DFT results

EuSi3 (P4/mmm, #123) / r²SCAN / density of states within about 0.4 eV of the Fermi level: 0.571 states/eV per atom / largest spin moment on one atom: 6.552 μB
In2Ga3AlN6 (P3m1), +0.8% biaxial strain in the (11-20) plane / GGA-PBE / volume: 13 Å³/atom
HfPt2CoSi4 (Pm, #6) / PET-OMat-S (machine-learned potential) / lowest optical phonon at the zone centre (negative if imaginary): 64.79 cm⁻¹
GaSb (gallium antimonide) (R-3m, #166) / GGA-PBEsol / volume: 23 Å³/atom
Ge2ZrNbO6 (P4/mmm, #123) / GGA-PBEsol (remark: doubtful: it includes the strain energy of another functional's geometry) / energy of formation: -2.0 eV/atom
Mn3IrN (Pm-3m, #221) / revPBE (remark: doubtful) / density of states within about 0.2 eV of the Fermi level: 1.266 states/eV per atom
Li4AgF5 (C2/m, #12) / GGA-PBEsol / shortest distance from Li to its first shell of neighbours: 1.915 Å / longest distance from Li to its first shell of neighbours: 2.100 Å
Ba4BiAsSb2O12 (I4/mmm, #139), under uniaxial strain of +1% in the [001] direction / GGA-PBEsol / mean transverse strain: -0.215 %
WRuAgAl (F-43m, #216) / GGA-PBEsol / mean Fermi velocity: 2.944 10⁵ m/s
MnPtNi2 (C2/m, #12) / MACE-MPA-0 (machine-learned potential) / energy of formation: -0.1 eV/atom
ordered Cd0.5Zn0.5S (R3m, #160), -1.5% biaxial strain in (10-10), no Poisson relaxation / Stillinger-Weber (force field) / energy relative to the unstrained cell: 6.137 meV/atom / mean in-plane stress, positive in tension: -3.077 GPa
CdCoO3 (P4/mmm, #123), P4/mbm symmetry prior to optimization / GGA-PBE / density of states within about 0.4 eV of the Fermi level: 0.566 states/eV per atom / spin polarisation near the Fermi level: -64.50 % / largest spin moment on one atom: 1.637 μB
2H-tungsten diselenide (P63/mmc, #194) / GW (G0W0@PBE) (remark: doubtful) / calculated band gap: 1.6 eV; vs observed: band gap = 1.2 eV (2H, bulk, indirect)
RbBiF4 (R-3m, #166) / r²SCAN / hole mass (harmonic mean over directions): 2.788 m_e
GeZr2O6 (C2) / SevenNet-l3i5 (machine-learned potential) (remark: doubtful) / lowest optical phonon at the zone centre (negative if imaginary): 37.67 cm⁻¹
Bi2RuAlO6 (I4/m, #87) / GGA-PBEsol / density of states within about 0.2 eV of the Fermi level: 0.472 states/eV per atom / spin polarisation near the Fermi level: -76.91 % / largest spin moment on one atom: 0.739 μB
NbVCo (Amm2, #38) / GGA-PBE / largest spin moment on one atom: 0.000 μB
Ba4CaZr5O15 (Cmmm, #65) / r²SCAN+D3(BJ)-ATM / calculated band gap: 3.7 eV
ordered Cd0.2Hg0.8Te (Imm2, #44) / r²SCAN / volume: 36 Å³/atom
antiperovskite Fe3PdN, +2.4% (001) biaxial strain / LAK / net moment: 1.8 μB/atom
ordered GaTe0.5Se0.5 (P-6m2, #187) / PET-OMat-S+D3(BJ) (machine-learned potential) / elastic constant C44: 9.13 GPa
VHf2NbO8 (Cmm2, #35) / GGA-PBEsol / net moment: 0.2 μB/atom
YVCoAg (Amm2, #38) / WC / density of states within about 0.2 eV of the Fermi level: 0.687 states/eV per atom / mean Fermi velocity: 1.959 10⁵ m/s
Dy8MnAl3 (P63mc) / GGA-PBE / volume: 26 Å³/atom